Computed values

r²SCAN predicts that a (3 1 0) slab of ZnBe3Se4 [P-43m] (terminated by Zn (out of ZnBeSe2), with Se (out of Be2Se2), ZnBeSe (out of ZnBeSe2), BeSe2 (out of Be2Se2) and ZnBeSe2 beneath, from the bulk band edges) has an electron affinity of 2.12 eV.
r²SCAN predicts that a (0 0 1) slab of Ca3Al2O6 [I4/mmm] (O-terminated, with Ca beneath, from the bulk band edges) has an electron affinity of 1.20 eV.